DFT results

Formula & Symmetry & Case & Functional & Remark & Result \\
\hline
the gas-phase reaction YCp2(vinyl) → YCp2 + vinyl & - & - & PBE0-D3(BJ) & not checked against measurements & reaction enthalpy for bond cleavage at 298 K 330.5 kJ mol⁻¹; reaction entropy ΔS$_r$ (298 K, 1 bar) 172 J/(mol K) \\
atomic F adsorbed on hydroxylated α-Al2O3(0001), with 15.3 bridging OH per nm² & - & adsorbate loading of 0.73 per nm² & r²SCAN+rVV10 & at best metastable, as a reacted form is lower in r2SCAN+rVV10 & adsorbate charge state from Bader charge analysis (net charge, electron gain negative) -0.48 e; adsorption-induced vacuum level shift 0.52 eV; unsigned net spin moment of the adsorbate by Hirshfeld population analysis 0.48 Bohr magnetons \\
β-Si$_3$N$_4$(0001) surface terminated with 6.0 OH nm⁻² and 6.0 NH nm⁻² & - & methoxo(methyl)bis(methylcyclopentadienyl)hafnium adsorbed, 10 Pa gas pressure, 1.50 nm² cell & transition-state theory on rev-vdW-DF2//r²SCAN+rVV10 & not checked against measurements; the slab has a lower form & log10 of the equilibrium fractional coverage by the intact molecule at 250 °C, ignoring reactions -7.2 \\
amorphous indium gallium zinc oxide with an atomic ratio of In:Ga:Zn = 2:1:2 & - & In atom (bonded to 5 O; 3.86 Å from the defect) at interstitial H (charge +1; as a hydroxyl; nearest metals In at 2.6 Å, Zn at 2.7 Å, In at 2.7 Å, In at 2.7 Å and In at 2.8 Å) & LAK on r²SCAN geometries & such values missed their lab check, which had only other elements; a learned potential made the glass & C_Q(¹¹⁵In) 162 MHz \\
aqueous-phase transformation of octahedral [CdCl$_2$(H$_2$O)$_4$] into trigonal bipyramidal [CdCl$_2$(H$_2$O)$_3$] (both singlets) & - & stoichiometry completed with H₂O(l) & ωB97M-V/SMD//B3LYP-D4 with no outer waters & not checked against measurements & standard-state Gibbs free energy change (25 °C) -6.6 kJ mol⁻¹ \\
wurtzite AlN & P63mc & vacancy of Al, charge 0, spin 3/2, about C3v symmetry, nucleus: Al with 4 N at 1.89 to 1.91 Å, 5.94 Å from the atom with the most spin & HSE & the isotropic part lacks core polarization & aluminum-27 A-tensor principal value closest to zero 0.86 MHz; intermediate-magnitude principal value of the ²⁷Al hyperfine tensor 0.86 MHz; largest-magnitude principal component of A(²⁷Al) 1.26 MHz \\
amorphous indium gallium zinc oxide with an atomic ratio of In:Ga:Zn = 4:2:3 & - & O atom (bonded to 2 In and 2 Zn; 2.76 Å from the defect) at an O vacancy holding one H (charge +1; as H on metal; the missing O was bonded to 2 In and 1 Ga; nearest metals Ga at 1.7 Å, In at 2.2 Å, In at 2.3 Å, Zn at 2.7 Å and Zn at 3.5 Å) & HSE06 on r²SCAN geometries & such values missed their lab check; a learned potential made the glass & ¹⁷O quadrupole coupling C_Q (eQV_zz/h) 2.35 MHz \\
isolated slab of 6 cation layers cleaved from bulk brookite TiO$_2$ parallel to (100) & - & indexing cell: 9.2 × 5.4 × 5.1 Å, surface substitution: 3 O by 2 N, substitutions per face: 1 per 28 Å² cell & r²SCAN+rVV10 & not checked against measurements & cation sublattice layer spacing L1–L2 (L1 at the surface, both faces averaged) 1.827 Å; cation sublattice layer spacing L2–L3 (L1 at the surface, both faces averaged) 2.275 Å; cation sublattice layer spacing L3–L4 (L1 at the surface, both faces averaged) 2.388 Å \\
monoclinic hafnium(IV) oxide & P2$_1$/c, monoclinic & W in an interstitial position, charge -3, spin 1/2, about C1 symmetry, nucleus: W with 4 O at 2.09 to 2.23 Å and 6 Hf at 2.57 to 2.75 Å, part of the defect and with the most spin & DD-PBE0 on HSE06 geometries & this charge is never the stable one & ∫(ρ↑ − ρ↓) dV over the atom's Voronoi cell 0.449 electrons \\
gas-phase dissociation PEt⁺ → P⁺ + C2H5 & - & - & ωB97M-V//ωB97X-D3(BJ) & not checked against measurements & dissociation energy D_0 4.93 eV \\
copper dialuminide (CuAl$_2$) & I4/mcm, tetragonal & Co dopant on an Al site & GGA-PBEsol & it's magnetic in only some functionals & Co defect site moment along the supercell's total magnetic moment 0.00 Bohr magnetons \\
bare Cu(111) surface & - & surface Cu atom (bonded to 9 Cu, and to C of the adsorbate; 0.1 Å above the adsorbate-free surface's top heavy atom; one of 2 alike) beside intact adsorbed C2F4, coverage = 1.14/nm2 & r²SCAN on r²SCAN+rVV10 geometries & - & Bader atomic charge q(Cu) in the electronic ground state 0.10 e; Bader charge of Cu with the core hole (hole charge included) 0.58 e \\
Cu2O(100) with 5.6 bridging OH per nm² (a model of copper's native oxide), carrying the product of RuCp2 → C10H9Ru* + H* (by C-H scission, and then H2O leaves to the gas, taking the surface's OH with it) & - & reaction Ru(C5H5)(C5H4)* + H2 → RuH(C5H4)* + CpH, supercell area of 1.43 nm² & r²SCAN+rVV10 & not checked against measurements; the precursor's own reaction is doubtful & transition-state energy relative to the adsorbed state 1.62 eV; saddle-point energy relative to the isolated reactants 1.55 eV; reaction energy to the adsorbed products, relative to the separated reactants 1.28 eV; reaction energy between isolated reactants and isolated products 2.44 eV; ΔE$_{des}$ (gaseous product) 1.16 eV \\
amorphous In-Ga-Zn oxide (In:Ga:Zn = 3:1:2) & - & O atom (bonded to 2 In and 1 Zn; to 3 In and 1 Zn without the defect; 3.89 Å from the defect) at interstitial H (charge +1; as a hydroxyl; nearest metals In at 2.6 Å, In at 2.7 Å, In at 2.8 Å, Ga at 2.8 Å and In at 2.9 Å) & HSE06 on r²SCAN geometries & such values missed their lab check; a learned potential made the glass & ¹⁷O quadrupole coupling C_Q (eQV_zz/h) 4.32 MHz \\
clean molybdenum (110) surface & - & ordered monolayer of the phosphonic acid C11H23O3P (R-PO(OH)2 → RPO3H* + ½ H2, R = undec-10-enyl), packing density 4.77 molecules/nm², 1 per supercell & optB88-vdW on rev-vdW-DF2 geometries & not checked against measurements; noisy by about 0.05 eV & bare-surface work function Φ$_0$ 4.85 eV \\
IrAl$_3$ & P6$_3$/mmc, hexagonal & - & rev-vdW-DF2 & - & formation enthalpy at 298 K including harmonic vibrational contributions -0.647 eV atom⁻¹ \\
Al(CH$_3$)$_3$ on Al/Ni-terminated NiAl(110) with 7.5 preadsorbed Cl atoms/nm² & - & A = 0.94 nm² & RPBE//rev-vdW-DF2 & the same calculation in rev-vdW-DF2 missed its lab check on clean surfaces & energy of adsorption (negative = exothermic) 0.31 eV \\
alpha-cristobalite SiO$_2$ (101) surface carrying 4.9 × 10¹⁴ single silanols/cm² & - & band of the bend of OH bonded to Si (the lower in wavenumber of 2 such; one mode per cell) at the reacting site after the step O-HfCl3* + H2O → O-HfCl2(OH)* + HCl (earlier: HfCl4 binds at O-H and loses Cl as HCl), simulation cell of 1.6 nm² & rev-vdW-DF2 & not checked against measurements; the product may have lower forms; less sure, as it couples to atoms that were held & infrared intensity I$_⊥$ (per cell, field perpendicular to the surface plane) 34 km/mol \\
Rh on free-standing 1L h-BN with an H-passivated single-ring hexavacancy, one H on each of its 6 edge atoms & - & at its adsorption site & r²SCAN+rVV10 & - & Rh Bader charge 0.12 e; site-projected moment of Rh (Hirshfeld scheme) 0.93 Bohr magnetons; spin moment of the whole cell (N↑ − N↓) 1 Bohr magnetons; shortest Rh-N distance 2.18 Å; shortest Rh-B distance 2.20 Å \\
gas-phase dissociative ionization e⁻ + AlMe(OH)2 → AlMe(OH) + OH⁺ + 2 e⁻ & - & - & B2GP-PLYP-D3(BJ)//ωB97X-D3(BJ) & not checked against measurements & thermodynamic threshold energy at 0 K 18.45 eV \\
SiHF$_3$(ads) → SiF$_3$(ads) + H(ads) on Si-terminated CoSi$_2$(111) & - & - & rev-vdW-DF2 & not checked against measurements & reaction energy at infinite separation of the adsorbed species -0.97 eV \\
CH3CH(CH3)NCHCH3 adsorbed on Ni/Si-terminated NiSi(111) & - & - & rev-vdW-DF2 & - & shortest C–Si bond length between adsorbate and surface 1.96 Å; shortest N–Si bond length between adsorbate and surface 1.96 Å; longest carbon-carbon bond length in the adsorbate 1.53 Å; longest intra-adsorbate C-N bond length 1.53 Å \\
elementary step CCHCHCHC* + * → CCHCHCC* + H* on Rh(211) & - & - & optB88-vdW//rev-vdW-DF2 & the same calculation in rev-vdW-DF2 missed its lab check & reaction barrier measured from the adsorbed reactant 1.15 eV \\
Ru(cyclo[C(CHCH3)CHCHCHCH])(EtCp) adsorbed on Ru(0001) & - & - & rev-vdW-DF2 & this method missed its lab check & reaction energy of formation from solid ruthenium, gaseous CH$_4$ and gaseous H$_2$ 11.26 eV \\